extra O atom at an interstitial site near the amorphous Al2O3/amorphous InGaZn4O7 interface, 5.7 Å into the amorphous InGaZn4O7 from interface 1, bonded to 1 Ga + 2 Zn at charge +1, bonded to 3 Ga at charge -2, Fermi level at the VBM of amorphous InGaZn4O7, against O2 molecules
functional: HISS
remark: one site in one model; includes a wider rearrangement of the stack; the defect moves or rebonds away from this site; not converged with the cell's size; its depth differs with its charge; not checked against measurements
formation energy (charge -2): 5.04 eV

Si vacancy near the interface of a SiO2 layer on 4H-SiC(1-100), 3.8 Å into the 4H-SiC from interface 2, at a site bonded to 4 C, Fermi level at the VBM of 4H-SiC, against Si
functional: r²SCAN
remark: one site in one model; the defect moves or rebonds away from this site; not checked against measurements
formation energy (charge +2): 4.75 eV
formation energy (charge +1): 5.59 eV
formation energy (charge 0): 7.10 eV

CC(CF3)O on the (100) surface of iridium
functional: RPBE//rev-vdW-DF2
remark: the same calculation in rev-vdW-DF2 missed its lab check
formation energy (against CH4(g), H2O(g), HF(g) and H2(g)): 6.63 eV

Zr(C2H4)F3 adsorbed on Al-terminated D023-ZrAl3(110)
functional: rev-vdW-DF2
remark: this method missed its lab check
formation energy (against Zr(s), CH4(g), HF(g) and H2(g)): -5.22 eV

interstitial H near the orthorhombic Hf0.5Zr0.5O2(100)/amorphous Al2O3 interface, 0.9 Å into the orthorhombic Hf0.5Zr0.5O2 from interface 2, bonded to 1 O at charge +1, bonded to 1 Al + 1 Hf + 1 Zr at charge -1, Fermi level at the VBM of orthorhombic Hf0.5Zr0.5O2, against H2 molecules
functional: r²SCAN
remark: one site in one model; the H stays a proton, with its electrons on the stack's own atoms; not checked against measurements
formation energy (charge 0): 2.30 eV

Ga vacancy near the interface of Si3N4 on the polar faces of Al0.25Ga0.75N, 5.8 Å into the Al0.25Ga0.75N from interface 1, the metal face, (0001), of Al0.25Ga0.75N against Si3N4, at a site bonded to 4 N, Fermi level at the VBM of Al0.25Ga0.75N, against α-Ga
functional: r²SCAN
remark: one site in one model; not checked against measurements
formation energy (charge 0): 7.38 eV
formation energy (charge -1): 8.43 eV
formation energy (charge -2): 9.97 eV
formation energy (charge -3): 11.90 eV

oxygen vacancy near the a-La2O3/a-SiO2 interface, 2.2 Å into the amorphous La2O3 from interface 2, at a site bonded to 4 La, Fermi level at the VBM of amorphous La2O3, against O2 molecules
functional: HISS
remark: one site in one model; a nearby site is lower; a lower state of another sort isn't counted; not checked against measurements
formation energy (charge +1): 2.15 eV

SiHF2 on the (100) surface of rhodium
functional: optB88-vdW//rev-vdW-DF2
remark: the same calculation in rev-vdW-DF2 missed its lab check
formation energy (against HF(g), SiH4(g) and H2(g)): -3.73 eV

V_Si near the Si3N4/Si(111) interface, 3.7 Å into the Si from interface 1, at a site bonded to 4 Si, Fermi level at the VBM of Si, against Si
functional: HSE06
remark: one site in one model; the defect moves or rebonds away from this site; not checked against measurements
formation energy (charge +1): 2.54 eV
formation energy (charge 0): 1.80 eV
formation energy (charge -1): 2.72 eV
formation energy (charge -2): 4.15 eV

SiH3 on the Si-terminated tetragonal MoSi2(112) surface at an initial F coverage of 16.9 atoms/nm², 1.24 nm² cell
functional: optB88-vdW//rev-vdW-DF2
remark: the same calculation in rev-vdW-DF2 missed its lab check on clean surfaces; the surface itself rearranges; the layer rearranges into a higher form than its reference, and a lower one may exist; the layer has a lower arrangement that the search missed; may include a further rebuilding of the surface
formation energy (against SiH4(g) and H2(g)): 0.28 eV
change in adsorption energy from the clean surface (positive if weaker): 1.08 eV

CHOH adsorbed on Al-terminated Ni2Al3(10-11)
functional: optB88-vdW//rev-vdW-DF2
remark: the same calculation in rev-vdW-DF2 missed its lab check
formation energy (against CH4(g), H2O(g) and H2(g)): 0.90 eV

CCHCHCHO on the (111) surface of platinum
functional: r2SCAN+rVV10//rev-vdW-DF2
remark: the same calculation in rev-vdW-DF2 missed its lab check
formation energy (against CH4(g), H2O(g) and H2(g)): 4.94 eV

Al(CH3)2 adsorbed on Al-terminated Al3Ta(110) precovered with 5.7 I per nm², 1.4 nm² cell
functional: optB88-vdW//rev-vdW-DF2
remark: the same calculation in rev-vdW-DF2 missed its lab check on clean surfaces; an adsorbed state may be short-lived
formation energy (against Al(s), CH4(g) and H2(g)): 0.05 eV

oxygen vacancy close to the interface between amorphous SiO2 and (-201) β-Ga2O3, 4.2 Å into the amorphous SiO2 from interface 2, at a site bonded to 2 Si, Fermi level at the VBM of β-Ga2O3, against O2 molecules
functional: HSE06
remark: one site in one model; not checked against measurements
formation energy (charge +2): -0.50 eV
formation energy (charge +1): 2.65 eV
formation energy (charge 0): 6.00 eV

N on O's site in amorphous Ga-Zn oxide (Ga:Zn = 1:2), at an O site originally bonded to Ga at 1.86 Å, Ga at 1.88 Å, Zn at 1.96 Å, Fermi level at the conduction band minimum, against ½N2 and ½O2
functional: HSE06 (relaxed in HSE06)
remark: a learned potential made the glass; not checked against measurements, and a related check on crystals missed; one site in one model
formation energy (charge +1): 6.04 eV
formation energy (charge 0): 4.45 eV
formation energy (charge -1): 3.22 eV

extra O atom at an interstitial site near the amorphous Al2O3/amorphous SiO2 interface, 5.5 Å into the amorphous SiO2 from interface 1, bonded to 2 Si at charge +1, bonded to 2 Si at charge -2, Fermi level at the VBM of amorphous Al2O3, against O2 molecules
functional: r²SCAN
remark: one site in one model; includes a wider rearrangement of the stack; the defect moves or rebonds away from this site; its depth differs with its charge; not checked against measurements
formation energy (charge -1): 1.78 eV